Computed values

crystal	space group	system	functional	remark	substitution energy E_sub [eV]
CrFeRh4Ga2	No. 123	Ir_Rh, 1-in-16 replacement	r²SCAN+rVV10	doubtful: it includes the strain energy of another functional's geometry	0.31
Ag3Al	No. 12	Ga_Al, 1-in-8 replacement	r2SCAN	-	0.21
MgZn2WO6	No. 146	Al_Zn (3-fold site), 1-in-8 replacement	HSE06	doubtful: it includes the strain energy of another functional's geometry	-2.35
Ti3Al	No. 194	Nb_Al, 1-in-6 replacement	MS1	doubtful: it includes the strain energy of another functional's geometry	1.85
Ga6AlSb7	No. 1	Zn_Ga (site 5 of 6), 1-in-12 replacement	r2SCAN	doubtful: it includes the strain energy of another functional's geometry	0.39
TaPd	P4/nmm	Lu substituting for Pd, 1 in 16	r²SCAN+SOC	doubtful: it includes the strain energy of another functional's geometry	2.02
Y4PdAg2Ga	No. 166	In_Ga, 1-in-4 replacement	HSE06	-	0.12
BaSi2	No. 191	Cu_Si, 1-in-24 replacement	r²SCAN-L	doubtful: it includes the strain energy of another functional's geometry	-1.01
Sb4O5Cl2	No. 14	Se_Cl, 1-in-8 replacement	SevenNet-l3i5 (machine-learned potential)	-	1.56
GaAlS3	No. 155	P_S (site 1 of 2), 1-in-24 replacement	LDA	doubtful: it includes the strain energy of another functional's geometry	2.50
thortveitite (Sc2Si2O7)	C2/m	Ti substituting for Si, 1 in 8	SevenNet-0 (machine-learned potential)	-	-0.48
Zr2BiAs	No. 194	Sb_Bi, 1-in-8 replacement	rev-vdW-DF2	doubtful: it includes the strain energy of another functional's geometry	-0.65
SiO2	No. 12	Br_O (site 4 of 8), 1-in-24 replacement	HSE06	-	6.15
Zr2Ni2GeSb	No. 43	Hf_Zr, 1-in-8 replacement	BEEF-vdW	doubtful: it includes the strain energy of another functional's geometry	0.23
Cd3Zn5S6Te2	No. 156	P_S (site 2 of 6), 1-in-18 replacement	optPBE-vdW	doubtful: it includes the strain energy of another functional's geometry	2.06
Cu2InAlS3Se	P1	Hg substituting for Cu (site 1 of 2), 1 in 8	LDA	doubtful: it includes the strain energy of another functional's geometry	1.69
Sc2Mn2O7	Fd-3m	Ti substituting for Sc, 1 in 8	r²SCAN+rVV10	doubtful: the cell isn't fully relaxed	2.08
Ag6Al5	No. 8	Ge_Al (next to 4 Ag and 8 Al), 1-in-15 replacement	r²SCAN+SOC	doubtful: it includes the strain energy of another functional's geometry	0.60
Hf10VSnSb4	No. 5	P_Sb, 1-in-8 replacement	HSE06	-	-0.59
Sr2MgIr4Ge3	No. 115	Zn_Mg, 1-in-4 replacement	HSE06	-	0.14
Sc2Zr3Zn2	No. 160	Mg_Zn (next to 4 Sc, 3 Zn and 4 Zr), 1-in-8 replacement	optB88-vdW	doubtful: it includes the strain energy of another functional's geometry	0.80
tetragonal AgInSe2	-	Ir_Ag, 1-in-8 replacement	vdW-DF-cx	doubtful: it includes the strain energy of another functional's geometry	2.41
Sr3Ni4Cu4	No. 121	Cd_Cu, 1-in-12 replacement	PET-OMat-S (machine-learned potential)	-	-0.23
Ca3HfZr2N6	No. 12	S_N (next to 3 Ca, 2 Hf and 1 Zr), 1-in-18 replacement	r2SCAN	doubtful	0.37
Ba2BiTaO6	R-3	Te substituting for Bi, 1 in 4	HSE06	-	2.01
YSc2In3N6	No. 123	Zr_Y, 1-in-4 replacement	HSE06	-	-0.64
TaNi9Zn2	P4/mmm	Ga substituting for Zn, 1 in 8	SOGGA	doubtful: it includes the strain energy of another functional's geometry	-0.91
Ta2Co	No. 140	Cr_Co, 1-in-8 replacement	OFR2	doubtful: it includes the strain energy of another functional's geometry	1.63
Sc3In2AlN6	No. 164	P_N (site 3 of 3), 1-in-18 replacement	PBEsol	-	2.49
In6PAs5	No. 146	O_As (site 2 of 3), 1-in-20 replacement	MACE-MPA-0 (machine-learned potential)	-	-0.97
NiCu2O4	No. 70	Pd_Ni, 1-in-4 replacement	PBEsol	-	1.77
MgCu4Bi	No. 216	Cd_Bi, 1-in-4 replacement	PBEsol	doubtful	-0.82